Calculated properties

EAM (force field) gives Co3Pt2Cu3 (P-4m2) a G_VRH of 52.65 GPa, a Young's modulus E in the Hill approximation of 143.7 GPa, an elastic stiffness constant C11 of 211.7 GPa, an elastic stiffness constant C12 of 159.7 GPa, an elastic stiffness constant C13 of 160.7 GPa and an elastic stiffness constant C33 of 210.2 GPa.